DFT results

encounter complex for gas-phase conversion of SnCl2 and AlH(CH3)2 into SnHCl and Al(CH3)2Cl by ligand exchange, S = 0; ωB97X-D3(BJ); Sn-Cl distance (bond that the reaction breaks): 2.60 Å; Sn-Cl Mayer bond order (bond that the reaction breaks): 0.50; Al-H distance (bond that the reaction breaks): 1.59 Å; Al-H Mayer bond order (bond that the reaction breaks): 0.96; Sn-H distance (bond that the reaction forms): 3.21 Å; Sn-H Mayer bond order (bond that the reaction forms): 0.00